Calculated properties

Crystal & Case & Method & Remark & Activation energy E$_{a}$ (reference: reactants adsorbed separately) [eV] \\
\hline
H$_{2}$O* + F* → HF* + OH* on Rh(111) & - & rev-vdW-DF2 & this method missed its lab check; a lower minimum lies just before the saddle & 0.19 \\
the reaction Si2H6* + F* → SiH3SiH2* + HF* on Si-terminated PtSi(011) (axes b < a < c) & - & RPBE//rev-vdW-DF2 & only an estimate, as no saddle converged & 1.29 \\
H$_{2}$O* + I* → HI* + OH* over the Ni-terminated δ-Ni$_{2}$Si (100) surface (cell axes b < a < c) & - & optB88-vdW//rev-vdW-DF2 & the same calculation in rev-vdW-DF2 missed its lab check & 1.23 \\
SiF* + H* → HF* + Si* on an Ni/Si-terminated NiSi(111) slab & - & optB88-vdW//rev-vdW-DF2 & the same calculation in rev-vdW-DF2 missed its lab check & 2.26 \\
CCHCHCHO* + O* → CCHCHCO* + OH* on Ru(10-11) & - & optB88-vdW//rev-vdW-DF2 & the same calculation in rev-vdW-DF2 missed its lab check & 1.53 \\
Co(TMEDA)Cl$_{2}$* conversion to Co(TMEDA)Cl* by reaction with Al(CH$_{3}$)$_{2}$* (by-product Al(CH$_{3}$)$_{2}$Cl*) on the Al/Co-terminated CoAl(110) slab & tmeda: tetramethylethylenediamine & optB88-vdW//rev-vdW-DF2 & the same calculation in rev-vdW-DF2 missed its lab check; only an estimate, as no saddle converged & 0.10 \\
reaction AlCl2* + NiCl2* → AlCl3* + NiCl* on the Al/Ni-terminated NiAl(110) surface & - & r²SCAN+rVV10//rev-vdW-DF2 & the same calculation in rev-vdW-DF2 missed its lab check; the saddle is only one stage's, and another may be higher; DFT didn't follow the whole path & 0.39 \\
Ir(CH$_{2}$CHCHCH$_{2}$)* + O* → Ir(CH$_{2}$CHCCH$_{2}$)* + OH* on Ir(211) & - & optB88-vdW//rev-vdW-DF2 & the same calculation in rev-vdW-DF2 missed its lab check & 1.89 \\